- Ga5NAs4 [Imm2], (100) surface, 3.8 Å film: BEEF-vdW (remark: doubtful: it includes the strain energy of another functional's geometry) surface energy per unit area 0.39 J/m2
- CaScB4 [P6/mmm]: WC density of states within about 0.4 eV of the Fermi energy 0.254 states/eV per atom